When In2O3 (space group Pnma, No. 62) is calculated with r²SCAN, the NN In–O separation is 2.09 Å.
We ran r²SCAN on La2TiTaN5 (space group Cmc21, No. 36) and found that its NN Ti–N separation is 1.87 Å, its NN Ta–N separation is 1.96 Å and its NN La–N separation is 2.41 Å.
We ran r²SCAN on Ba2YNbO6 (space group I4/m) and found that its NN Nb–O separation is 2.00 Å, its NN Y–O separation is 2.24 Å and its NN Ba–O separation is 2.84 Å.
We ran r2SCAN+U on InWO4 (space group P21/c, No. 14) and found that its NN W–O separation is 1.95 Å and its NN In–O separation is 2.12 Å.